Computed values

crystal	system	functional	remark	(+1/0) charge transition level above the VBM of amorphous La₂O₃ [eV]	energy from the +1/0 transition level up to the amorphous La₂O₃ CBM [eV]	(+1/0) charge transition level above the VBM of amorphous SiO₂ [eV]	energy from the +1/0 transition level up to the amorphous SiO₂ CBM [eV]
O vacancy in the vicinity of the a-SiO₂/a-La₂O₃ interface	4.1 Å into the amorphous La2O3 from interface 1, at a site bonded to 4 La	DFT-HSE06	one site in one model; the glass itself may hold the carrier; a lower electronic state wasn't relaxed; not converged with the cell's size; this method missed its lab check	4.08	0.64	6.21	1.27